Calculated properties

YWN3 (space group C2/c, no. 15), (001) slab, 11.6 Å thick layer | TM (remark: doubtful: it includes the strain energy of another functional's geometry) | surface energy 1.8 J m-2
USi2 (space group I41/amd, no. 141), (100) slab, 3.8 Å thick layer | MACE-MPA-0 (machine-learned potential) | surface energy 1.5 J m-2
Ti7Ni6 (space group R-3m, no. 166), (10-11) slab, 12.3 Å thick layer | MEAM (force field) | surface energy 2.7 J m-2
TiSiC2 (space group P-4m2, no. 115), (100) slab, 14.3 Å thick layer | MS-PBEl (remark: doubtful: it includes the strain energy of another functional's geometry) | surface energy 1.9 J m-2